Task: estimate the transition-state theory on r²SCAN+rVV10 (no better than guessing on published processes) result for the initial uptake of bis(tert-butylimido)bis(dimethylamido)molybdenum after the inhibitor ethanol (100 Pa; a layer with a one-molecule gap in each cell wherever it stays) on bare Mo(110) vs. a-SiO2 (4.1 OH/nm²) (precursor gas at 10 Pa) (remark: this method missed its lab check on sticking probabilities; first steps on ideal surfaces, not a film's selectivity; one patch of a glass that a learned potential made; the slab has a lower form; this approach missed its lab check on selectivity; uptake on Mo(110) is rough; uptake on SiO2 may be too high).
Answer: decadic logarithm of the uptake rate ratio r(Mo(110))/r(SiO2) at 150 °C -28.1 and decadic logarithm of the uptake rate ratio r(Mo(110))/r(SiO2) at 250 °C -25.0